Simulation summary

Crystal  Symmetry  observed  Theory  Result
Mo3P2Te2  R3m, rhombohedral  -  r2SCAN+D4  density 7.59 g/cm³; energy above competing phases 53 meV/atom; states at Fermi level 0.38 per eV per atom
K2GdScS4  P2/m  -  DFT-r2SCAN  density 3.43 g/cm³; energy above competing phases 17 meV/atom; cohesive energy 4.76 eV/atom
P4Se4  I-42m  -  rev-vdW-DF2  density 3.70 g/cm³
NbMn2P12  C2/c, monoclinic  -  DFT-r2SCAN  density 4.25 g/cm³; energy above competing phases -8 meV/atom; cohesive energy 3.96 eV/atom
FeNi4Cu  C2/m, monoclinic  -  DFT-r2SCAN  density 9.03 g/cm³; energy above competing phases 93 meV/atom; cohesive energy 4.51 eV/atom; states at Fermi level 1.07 per eV per atom
orthorhombic RuB2  -  density 7.567 g/cm³ (X-ray)  DFT-r2SCAN  density 7.58 g/cm³; energy above competing phases -14 meV/atom; cohesive energy 6.54 eV/atom; states at Fermi level 0.18 per eV per atom
ScNbMoC3  P3m1, trigonal  -  DFT-PBEsol  density 6.82 g/cm³; states at Fermi level 0.32 per eV per atom
Ga3AsSe2  P3m1, trigonal  -  r2SCAN+rVV10  density 5.11 g/cm³; energy above competing phases 33 meV/atom; cohesive energy 3.49 eV/atom
SiP  R3m, rhombohedral  SiP (Cmc21): density 2.4 g/cm³ (powder)  r2SCAN+rVV10  density 2.38 g/cm³; energy above competing phases -39 meV/atom; cohesive energy 4.35 eV/atom
Li18ZnNi3Mn4(CO3)8F18  P-1, triclinic  -  DFT-r2SCAN  density 3.46 g/cm³; energy above competing phases 37 meV/atom
Cu6As4S9  P21, monoclinic  Cu6As4S9 (sinnerite, P1): density 4.46 g/cm³ (synthetic, calculated from cell, X-ray cell)  r2SCAN+rVV10  density 4.53 g/cm³; energy above competing phases 36 meV/atom; cohesive energy 3.67 eV/atom
Cu12Al17  I-43m  -  DFT-r2SCAN  density 5.11 g/cm³; energy above competing phases 121 meV/atom; cohesive energy 3.82 eV/atom; states at Fermi level 0.33 per eV per atom